Simulation summary

YPbPS (P4/mmm), -1.2% biaxial strain in the (001) plane | r²SCAN | mean atomic volume: 24.0 Å³ per atom